With DFT (r2SCAN), we obtain for H-doped Σ9 (114)[1-10] symmetric tilt grain boundary in bcc W (most stable interstitial site, one solute atom per 0.85 nm²) (remark: this method missed its lab check) a segregation energy from an interstitial site in bulk W (negative if bound) of -1.07 eV.